Computed values

At the r2SCAN meta-GGA level, ilmenite-type LiAsO3 (R-3) shows a calculated density of 4.54 g/cm^3, a formation energy with respect to competing phases of -39 meV atom⁻¹ and a cohesive energy of 4.31 eV/atom. When LiAsO3 (C2/c) is measured, the density is 3.66 g/cm³ (single crystal, pycnometry).

According to r2SCAN+rVV10, the potassium telluride K$_2$Te$_2$ (P$\bar{6}$2m) has a calculated density of 3.31 g/cm^3, a formation energy with respect to competing phases of 22 meV atom⁻¹ and a cohesive energy of 2.71 eV/atom.